Computed values

* monoclinic HfO2(001) hydroxylated to 7.6 bridged OH groups/nm², surface Hf atom (bonded to 6 O, and to F of the adsorbate; 0.9 Å below the adsorbate-free surface's top heavy atom; one of 2 alike) beside reacted F2 (split into 2 × F (on Hf)), coverage 0.95 × 10¹⁴ cm⁻²: r2SCAN on r2SCAN+rVV10 geometries (remark: other products may be lower) ground-state Bader charge of Hf 2.69 e, Bader charge on core-ionised Hf, counting the hole's positive charge 2.86 e, range of initial-state Hf 4f7/2 core-level shifts among like atoms (max − min) 0.11 eV